formula  system  functional  remark  result
O_i in amorphous InGaZnO4  at a site where it rests at charge 0 as a peroxide ion, with O bonded to Ga at 1.94 Å, In at 2.21 Å, and O bonded to In at 2.10 Å, Zn at 2.17 Å, Fermi level at the conduction band minimum, against ½O2  DD-PBE0  a learned potential made the glass; not checked against measurements, and a related check on crystals missed; one site in one model  formation energy in charge state 0 0.96 eV; formation energy in charge state -2 -2.36 eV
Rh(CH2CHCH2)2(CH2CHCH) adsorbate on Rh(111)  -  rev-vdW-DF2  this method missed its lab check  formation energy w.r.t. Rh(s) + CH4(g) + H2(g) 7.31 eV
RuH(PF2)2(PF3)2 adsorbed on Ru(0001)  -  optB88-vdW//rev-vdW-DF2  the same calculation in rev-vdW-DF2 missed its lab check; a bond is so stretched that an adsorbate may be little more than its pieces; some starts fell apart, so it may be short-lived  formation energy relative to Ru(s), HF(g), PH3(g) and H2(g) -11.39 eV
CH3C(C)O adsorbate on Si-terminated RhSi(011) with the MnP structure (lattice axes b < a < c)  -  RPBE//rev-vdW-DF2  the same calculation in rev-vdW-DF2 missed its lab check  ΔEf (vs. CH4(g), H2O(g), H2(g)) 4.18 eV
adsorbed [Ir(acac)(CO)] on the (211) surface of iridium  acac: acetylacetonate  rev-vdW-DF2  this method missed its lab check  formation energy relative to Ir(s), CH4(g), H2O(g) and H2(g) 4.51 eV
(CH3)3CN(ads) on the mixed Mo–Si termination of tetragonal MoSi2(110)  -  optB88-vdW//rev-vdW-DF2  the same calculation in rev-vdW-DF2 missed its lab check  ΔEf (vs. CH4(g), NH3(g), H2(g)) 1.13 eV
(O2)_i in amorphous In–Ga–Zn–O (In:Ga:Zn = 1:1:4)  at a site beside a void where it rests at charge 0 as a triplet O2 molecule, with O bonded to Zn at 2.44 Å, and O bonded to no metal, Fermi level at the conduction band minimum, against O2 gas  HSE06 (relaxed in HSE06)  a learned potential made the glass; not checked against measurements, and a related check on crystals missed; without dispersion; one site in one model  formation energy in charge state 0 1.07 eV; formation energy in charge state -1 0.01 eV; formation energy in charge state -2 -0.36 eV
ZnCl adsorbed on Mo(110)  -  rev-vdW-DF2  this method missed its lab check; some starts fell apart, so it may be short-lived  formation energy w.r.t. Zn(s) + HCl(g) + H2(g) -1.89 eV
amorphous gallium zinc oxide (Ga:Zn = 1:2 in atomic ratio) with interstitial oxygen  at a site where it rests at charge 0 as a peroxide ion, with O bonded to Ga at 1.95 Å, Zn at 2.07 Å, Zn at 2.25 Å, and O bonded to Zn at 2.07 Å, Zn at 2.09 Å, Fermi level at the conduction band minimum, against ½O2  HSE06 hybrid DFT  a learned potential made the glass; not checked against measurements, and a related check on crystals missed; a single hole may be bound too weakly; one site in one model  formation energy in charge state -1 -0.59 eV
O_i defect in amorphous In-Ga-Zn oxide, cation ratio In:Ga:Zn = 2:1:2  at a site where it rests at charge 0 as a peroxide ion, with O bonded to Zn at 1.94 Å, Zn at 1.95 Å, and O bonded to Ga at 1.90 Å, Zn at 2.10 Å, Fermi level at the conduction band minimum, against ½O2  HSE06 (relaxed in HSE06)  a learned potential made the glass; not checked against measurements, and a related check on crystals missed; one site in one model  formation energy in charge state 0 0.74 eV; formation energy in charge state -1 0.64 eV; formation energy in charge state -2 -0.62 eV
CC(O)CC(CF3)O(ads) on Al-terminated CuAl2(001), θ phase  -  optB88-vdW//rev-vdW-DF2  the same calculation in rev-vdW-DF2 missed its lab check; the surface itself rearranges  formation energy w.r.t. CH4(g) + H2O(g) + HF(g) + H2(g) 6.80 eV
CH3C(N)NC(CH)O adsorbed on Cu(111)  -  optB88-vdW//rev-vdW-DF2  the same calculation in rev-vdW-DF2 missed its lab check  formation energy w.r.t. CH4(g) + H2O(g) + NH3(g) + H2(g) 6.83 eV
Si-terminated TiSi(210) (lattice constants b < c < a) with adsorbed SiICH3  -  RPBE//rev-vdW-DF2  the same calculation in rev-vdW-DF2 missed its lab check; some starts fell apart, so it may be short-lived  formation energy w.r.t. CH4(g) + SiH4(g) + HI(g) + H2(g) -0.60 eV
V_Si near the SiO2/Si(001) interface, model 3  2.0 Å into the Si from interface 2, at a site bonded to 4 Si, Fermi level at the VBM of Si, against Si  HISS  one site in one model; the defect moves or rebonds away from this site; includes a wider rearrangement of the stack; not converged with the cell's size; not checked against measurements  defect formation energy in charge state 0 2.60 eV; defect formation energy in charge state -1 4.40 eV
AlCl2 adsorbed on Al/Sc-terminated Al3Sc(111)  -  rev-vdW-DF2  this method missed its lab check  formation energy w.r.t. Al(s) + HCl(g) + H2(g) -3.29 eV
Mo((CH3)3CN)(N(CH3)2)2 adsorbed on Mo/N-terminated β-Mo2N(001)  -  r2SCAN+rVV10//rev-vdW-DF2  the same calculation in rev-vdW-DF2 missed its lab check  formation energy relative to Mo(s), CH4(g), NH3(g) and H2(g) 3.97 eV